DFT results

Compound & Space group & System & Theory & DOS within ~0.4 eV of E$_{F}$ [states/eV per atom] & Spin polarisation in the vicinity of the Fermi level [%] & Maximum site-projected spin moment [μB] \\
\hline
Mn$_{3}$FeCo$_{2}$Ni$_{6}$ & Pmm2, orthorhombic & -1% equibiaxial strain in (001) & HISS & 0.362 & -54.87 & 3.864 \\